DFT results

| Compound | Space group | Theory | Heat of formation [eV per atom] |
|---|---|---|---|
| MnIr$_{3}$ | P2/m, monoclinic | SevenNet-l3i5 (machine-learned potential) | -0.1 |